HSE06 gives Oᵢ in h-BN (P6₃/mmc, #194) (chemical potentials referenced to the elemental phases) (remark: a lower state may be missing; not checked against measurements) an E_form (EF at midgap) of 1.63 eV, a favoured charge state with the Fermi energy at the middle of the band gap of -2 e, a formation energy at the VBM for charge state 0 of 1.87 eV, a formation energy at the VBM for charge state -1 of 4.46 eV and a formation energy at the VBM for charge state -2 of 7.14 eV.
rev-vdW-DF2 with HSE06 band edges gives Ti_Ge in alpha-GeSe (Pnma, #62) (chemical potentials referenced to the elemental phases) (remark: not checked against measurements) an E_form (EF at midgap) of -0.40 eV and a favoured charge state with the Fermi energy at the middle of the band gap of 1 e.
rev-vdW-DF2 with HSE06 band edges predicts that Rh_Ti in tetragonal perovskite TiBaO₃ (chemical potentials referenced to the elemental phases) (remark: the perfect host is probably unstable at 0 K; not checked against measurements) has an E_form (EF at midgap) of 7.46 eV and a favoured charge state with the Fermi energy at the middle of the band gap of -1 e.
HSE06 predicts that Wᵢ in rhombohedral MoS₂ (chemical potentials referenced to the elemental phases) (remark: a lower state may be missing; a hybrid suits this metal reservoir poorly; not checked against measurements) has an E_form (EF at midgap) of 4.17 eV, a favoured charge state with the Fermi energy at the middle of the band gap of 1 e, a formation energy at the VBM for charge state +2 of 2.89 eV, a formation energy at the VBM for charge state +1 of 3.50 eV and a formation energy at the VBM for charge state 0 of 4.51 eV.
r²SCAN+rVV10 with HSE06 band edges predicts that Wᵢ in γ-InSe (R3m, #160) (chemical potentials referenced to the elemental phases) (remark: a lower state may be missing; not checked against measurements) has an E_form (EF at midgap) of 4.69 eV and a favoured charge state with the Fermi energy at the middle of the band gap of 0.00 e.
r²SCAN with HSE06 band edges gives Pb_Zr in ZrO₂ (Pca2₁, #29) (chemical potentials referenced to the elemental phases) (remark: not checked against measurements) an E_form (EF at midgap) of 8.65 eV and a favoured charge state with the Fermi energy at the middle of the band gap of 0.00 e.
r²SCAN with HSE06 band edges predicts that Hf_Zr in ZrSiO₄ (I4₁/amd, #141) (chemical potentials referenced to the elemental phases) (remark: not checked against measurements) has an E_form (EF at midgap) of -0.16 eV and a favoured charge state with the Fermi energy at the middle of the band gap of 0.00 e.
r²SCAN with HSE06 band edges predicts that Pdᵢ in α-GaN (chemical potentials referenced to the elemental phases) (remark: a lower state may be missing; not checked against measurements) has an E_form (EF at midgap) of 6.22 eV and a favoured charge state with the Fermi energy at the middle of the band gap of 0.00 e.
r²SCAN+rVV10 with HSE06 band edges predicts that interstitial B in AlSb (F-43m) (with the pure elements as reservoirs) (remark: a lower state may be missing; not checked against measurements) has an E_form (EF at midgap) of 4.22 eV and a favoured charge state with the Fermi energy at the middle of the band gap of 0.00 e.
rev-vdW-DF2 with HSE06 band edges predicts that Cl_O in macedonite (TiPbO₃) (Wyckoff site 1b, CN = 1 (Ti), d_avg = 1.76 Å, elemental reservoirs) (remark: not checked against measurements) has an E_form (EF at midgap) of 1.87 eV and a favoured charge state with the Fermi energy at the middle of the band gap of 1 e.
HSE06 predicts that Ga on Y's site in YAl3N4 (Cm) (an ordered alloy, with the pure elements as reservoirs) (remark: a hybrid suits this metal reservoir poorly; not checked against measurements) has an E_form (EF at midgap) of 0.53 eV, a favoured charge state with the Fermi energy at the middle of the band gap of 0.00 e, a formation energy at the VBM for charge state +2 of 0.10 eV, a formation energy at the VBM for charge state +1 of 0.23 eV and a formation energy at the VBM for charge state 0 of 0.53 eV.
r²SCAN with HSE06 band edges predicts that Ge_Hf in ZrHfO₄ (P2₁, #4) (ordered alloy, chemical potentials referenced to the elemental phases) (remark: not checked against measurements) has an E_form (EF at midgap) of 7.10 eV and a favoured charge state with the Fermi energy at the middle of the band gap of 0.00 e.